Within LAK on r2SCAN geometries, an O atom (bonded to 2 In and 1 Zn; 3.00 Å from the defect) at interstitial H (charge -1; as H on metal; nearest metals In at 1.7 Å, Zn at 3.0 Å, Ga at 3.2 Å, Zn at 3.4 Å and Zn at 3.5 Å) in a-InGaZnO4 obtained at a quenching rate of 270 K ps⁻¹ (remark: such values missed their lab check; a learned potential made the glass; usually not the lowest form at this charge) is found to have a NQCC C_Q for ¹⁷O of 5.51 MHz.